Calculated properties

| compound | system | theory | remark | result |
|---|---|---|---|---|
| bare Cu(111) | reaction Ru(tmm)(CO)3 → Ru(CO)3* + tmm* (Ru(tmm)(CO)3 = tricarbonyl(trimethylenemethane)ruthenium), 0.88 nm² cell | optB88-vdW//r2SCAN+rVV10 | r2SCAN+rVV10 missed its lab check on barriers; crowded by its periodic images; the saddle covers only part of the step; the saddle may be that of another motion | E_TS − E(separated reactants) -0.10 eV; highest energy barrier from a minimum lying on the path itself 0.43 eV |
| a-HfO2 slab with 6.7 surface OH per nm² | reaction [CH3S]* + HfCl4 → Cl* + [CH3S]HfCl3 at a full inhibitor layer of methanethiol (bound by MeSH + OH* → CH3S* + H2O; 3.3 per nm²), 1.19 nm² cell, gas at 10 Pa | transition-state theory on HSE06-D3(BJ)//r2SCAN+rVV10 | not checked against measurements; from a constrained structure, not a true saddle; one patch of a glass that a learned potential made; the constraint may raise the top; the products lie above the transition state; with estimated vibrations | log k (base 10, k in s⁻¹) for the surface reaction from the adsorbed state at 250 °C 2.1 |
| bare Ru(0001) | reaction C3H4F3S* → C3H3F3 + SH* at a full inhibitor layer of CF3C2H4SH (bound by CF3C2H4SH → C3H4SF3* + ½ H2; 5.7 per nm²), 1.57 nm² cell | transition-state theory on r2SCAN+rVV10 | this method missed its lab check on layers' densities and losses; with estimated vibrations | Arrhenius parameter E_a for the forward rate constant at 250 °C 1.94 eV; log₁₀(A_f/s⁻¹) at 250 °C 13.2; base-10 logarithm of the forward rate constant in s⁻¹ at 250 °C -5.5; lg(k_rev/s⁻¹), T = 250 °C 8.2 |
| bare TiN(100) slab | reaction Ru(EtCp)(NC4H4) → Ru(EtCp)* + NC4H4* (Ru(EtCp)(NC4H4) = (ethylcyclopentadienyl)(pyrrolyl)ruthenium) at a full inhibitor layer of acetic acid (bound by AcOH → C2H3O2* + ½ H2; 5.6 per nm²), 1.78 nm² cell, gas at 10 Pa | transition-state theory on optB88-vdW//r2SCAN+rVV10 | not checked against measurements; a surface atom is drawn up, over an unknown barrier; from a constrained structure, not a true saddle; its electronic state is in doubt; the inhibitors move aside, over an unknown barrier; with estimated vibrations | log k (base 10, k in s⁻¹) for the surface reaction from the adsorbed state at 250 °C -43.0 |
| W(110) (clean surface) | reaction Ru(acac)3 → C15H20O6Ru* + H* (by C-H scission; Ru(acac)3 = tris(acetylacetonato)ruthenium), 1.48 nm² cell, gas at 10 Pa | transition-state theory on rev-vdW-DF2//r2SCAN+rVV10 | this method missed its lab check on sticking probabilities; a lower path may exist; crowded by its periodic images | lg(k_rev/s⁻¹), T = 250 °C 3.5; log10 of the reaction probability at 250 °C 0.0 |
| α-cristobalite SiO2(101) with a surface OCH3 density of 4.9 nm⁻² | reaction MoCl5 → MoCl4* + Cl* (opening one of the surface's Si-O bonds), 1.63 nm² cell | r2SCAN+rVV10 | - | d_Mo-O (new bond, product state) 1.84 angstrom; d_Cl-Si (new bond, product state) 2.03 angstrom |